Formula & Space group & Case & Method & Remark & Result \\
\hline
diamond cubic Si & Fd-3m & Sn on Si's site next to interstitial H, charge 0, spin 1/2, about C3v symmetry, nucleus: Si with 4 Si at 2.34 to 2.37 Å and 1 H at 2.49 Å, 5.85 Å from the atom with the most spin, mean of 3 alike & HSE06 & this charge is never the stable one; sensitive to the k-mesh & N↑ − N↓ in the atom's Voronoi cell 0.020 electrons; p-projected spin magnetization within the atom's PAW sphere 0.009 electrons \\
4H-silicon carbide & - & In_Si, 4H polytype, charge 0, spin 1/2, on the hexagonal site of Si, about C1 symmetry, nucleus: Si with 4 C at 1.86 to 1.89 Å, 5.01 Å from the atom with the most spin & PBEsol on HSE06 geometries & - & N↑ − N↓ in the atom's Voronoi cell 0.012 electrons \\
monoclinic hafnia & - & (V_O + H_i) complex, charge -2, spin 1/2, on the O site with 4 Hf at a mean 2.20 Å, about C1 symmetry, nucleus: Hf with 1 H at 2.05 Å and 6 O at 2.06 to 2.28 Å, 3.22 Å from the atom with the most spin & HSE06 & - & N↑ − N↓ in the atom's Voronoi cell 0.107 electrons; s contribution to the site's PAW-sphere spin magnetisation 0.001 electrons; p-projected spin magnetization within the atom's PAW sphere 0.002 electrons; d contribution to the site's PAW-sphere spin magnetisation 0.072 electrons \\
beta-silicon nitride & P63/m, no. 176 & (Mg_Si + O_N) complex, charge +1, spin 1, on the N site with 3 Si at a mean 1.74 Å, about C1 symmetry, nucleus: Si with 4 N at 1.72 to 1.74 Å, 4.11 Å from the atom with the most spin, mean of 2 alike & HSE06 & - & N↑ − N↓ in the atom's Voronoi cell 0.000 electrons; s contribution to the site's PAW-sphere spin magnetisation -0.003 electrons; p-projected spin magnetization within the atom's PAW sphere -0.007 electrons; d contribution to the site's PAW-sphere spin magnetisation 0.005 electrons \\
α-quartz silicon dioxide & P3221, no. 154 & (Mg_Si + V_O) complex, charge +1, spin 1/2, about C1 symmetry, nucleus: Si with 4 O at 1.58 to 1.81 Å, part of the defect, 5.81 Å from the atom with the most spin & DD-PBE0 on HSE06 geometries & HSE06, which gave the structure, may spread the hole too far & N↑ − N↓ in the atom's Voronoi cell 0.000 electrons \\